* Sr2GeO4 (Ama2), -3% biaxial strain in the (010) plane, other dimensions held: r²SCAN wavenumber of the lowest-lying optical phonon at the Brillouin zone centre (negative if imaginary) 89.62 cm-1, ε_∞ (isotropic average) 3.225, directionally averaged long-wavelength refractive index 1.796
* Ni5Cr (P-62m): MEAM (force field) wavenumber of the lowest-lying optical phonon at the Brillouin zone centre (negative if imaginary) 150.8 cm-1
* Hf2ZnCaO6 (Imm2): r²SCAN wavenumber of the lowest-lying optical phonon at the Brillouin zone centre (negative if imaginary) -75.17 cm-1, ε_∞ (isotropic average) 4.320, directionally averaged long-wavelength refractive index 2.078
* GaLiSeS (I212121), -1.5% biaxial strain in the (001) plane: CHGNet 0.3.0 (machine-learned potential) wavenumber of the lowest-lying optical phonon at the Brillouin zone centre (negative if imaginary) 41.74 cm-1
* AgMgNaF6 (P312), on the lattice of NaMgCuF6: SevenNet-l3i5 (machine-learned potential) wavenumber of the lowest-lying optical phonon at the Brillouin zone centre (negative if imaginary) 114.3 cm-1
* AgY2RbS4 (P-6m2): PET-OMAD-S (machine-learned potential) wavenumber of the lowest-lying optical phonon at the Brillouin zone centre (negative if imaginary) -31.54 cm-1
* SrGe3Si (I4mm): PET-MAD-S 1.6 (machine-learned potential) wavenumber of the lowest-lying optical phonon at the Brillouin zone centre (negative if imaginary) 75.72 cm-1
* VW2HfC4 (I4/mmm): PET-MAD-S 1.6 (machine-learned potential) wavenumber of the lowest-lying optical phonon at the Brillouin zone centre (negative if imaginary) -101.8 cm-1
* Pt2SnHfSe8 (P2/m), +2.4% uniaxial strain along [100], other dimensions held: MACE-MPA-0+D3(BJ) (machine-learned potential) wavenumber of the lowest-lying optical phonon at the Brillouin zone centre (negative if imaginary) -48.72 cm-1
* ScZn2LiO4 (I-42m): r2SCAN+D3(BJ) wavenumber of the lowest-lying optical phonon at the Brillouin zone centre (negative if imaginary) 152.1 cm-1, ε_∞ (isotropic average) 3.674, directionally averaged long-wavelength refractive index 1.917, birefringence (n_e − n_o) 0.031
* BaCaMo4O8 (Amm2), +1.2% uniaxial strain along [001]: r²SCAN wavenumber of the lowest-lying optical phonon at the Brillouin zone centre (negative if imaginary) 84.98 cm-1
* AlSiTe (R-3m), +3% shear strain between [1-100] and [0001]: r2SCAN+rVV10 wavenumber of the lowest-lying optical phonon at the Brillouin zone centre (negative if imaginary) 44.34 cm-1, κ_l,avg (300 K) 21.01 W/m·K, 300 K lattice thermal conductivity (LTC) transverse to the c axis 30.29 W/m·K, κ_L,c(300 K) 2.455 W/m·K, average κ_L at 300 K (isotopically pure) 23.47 W/m·K